Mo3P (trimolybdenum phosphide) [I-42m], uniaxial [001] strain of -2.25%, laterally clamped | PBE | density of states within about 0.4 eV of the Fermi level: 0.652 states/eV per atom
SnZnSe2 [P4mm], under 2 GPa | PBE+D3 | density of states within about 0.4 eV of the Fermi level: 0.274 states/eV per atom
Ru3IrO8 [Cmmm], +1% biaxial strain in the (010) plane | LAK | density of states within about 0.4 eV of the Fermi level: 0.490 states/eV per atom | energy relative to the unstrained cell: 4.121 meV/atom | mean in-plane stress, positive in tension: 6.298 GPa
Na2LiNi3O6 [P-1], -3% biaxial strain in the (010) plane | PBEsol | density of states within about 0.4 eV of the Fermi level: 0.381 states/eV per atom | spin polarisation near the Fermi level: 80.54 % | largest spin moment on one atom: 0.764 μB | energy relative to the unstrained cell: 12.11 meV/atom | mean in-plane stress, positive in tension: -7.153 GPa
L12 triiron aluminide, NM calculation | r2SCAN+rVV10 | density of states within about 0.4 eV of the Fermi level: 2.189 states/eV per atom
HfZrGe2Se8 [Pmm2], under 7.5 GPa | PBEsol | density of states within about 0.4 eV of the Fermi level: 0.388 states/eV per atom
CoNi4Si10 [C2/m], +1% biaxial strain in the (001) plane, other dimensions held | PBEsol | density of states within about 0.4 eV of the Fermi level: 0.231 states/eV per atom | energy relative to the unstrained cell: 2.725 meV/atom | mean in-plane stress, positive in tension: 3.525 GPa
LiSr2InSb2 [Pmn21] | PBE (remark: doubtful) | density of states within about 0.4 eV of the Fermi level: 0.306 states/eV per atom
Co2Ni3Si10 [I4/mmm], biaxial ε∥ = -0.75%, (001) plane | PBE | density of states within about 0.4 eV of the Fermi level: 0.175 states/eV per atom | energy relative to the unstrained cell: 1.003 meV/atom | mean in-plane stress, positive in tension: -1.564 GPa
L12 Fe3Pd, FM spin arrangement | PBE | density of states within about 0.4 eV of the Fermi level: 1.078 states/eV per atom | spin polarisation near the Fermi level: -67.26 % | largest spin moment on one atom: 2.741 μB
TiFe6Si6 [P6/mmm] | PBEsol | density of states within about 0.4 eV of the Fermi level: 0.872 states/eV per atom | spin polarisation near the Fermi level: -39.24 % | largest spin moment on one atom: 1.235 μB
HfZrN2 [C2], on the lattice of HfNbN2 | rev-vdW-DF2 | density of states within about 0.4 eV of the Fermi level: 0.281 states/eV per atom